{"compound": "reduced-density amorphous InGaZnO4 (ρ = 4.75 g cm⁻³)", "system": "Zn atom (bonded to 4 O; 3.67 Å from the defect) at an O vacancy (charge 0; the missing O was bonded to 1 In, 2 Ga and 1 Zn; nearest metals Ga at 1.6 Å, In at 2.1 Å, Ga at 2.2 Å, Zn at 2.5 Å and Ga at 2.9 Å)", "method": "r²SCAN", "remark": "such values missed their lab check; a learned potential made the glass", "C_Q(⁶⁷Zn) [MHz]": 16.1, "asymmetry η_Q of the quadrupole coupling tensor": 0.69}